Simulation summary

[r2SCAN+rVV10] amorphous-phase As2Se3, reaction Se-Se + H2O → Se-OH + H-Se of one molecule with one Se-Se bond, at one 2.31 Å bond picked as typical, with the attacked Se bonded to 1 Se and 1 As, and the leaving Se to 1 Se and 1 As at an angle of 103° to the bond, with the molecule beside it, before it reacts (remark: a learned potential made the glass): partial charge of the attacked selenium from Bader analysis = -0.20 e, q_Bader(leaving Se) = -0.14 e, q_Bader(O of the molecule) = -1.30 e, Bader charge on the transferred H atom = 0.62 e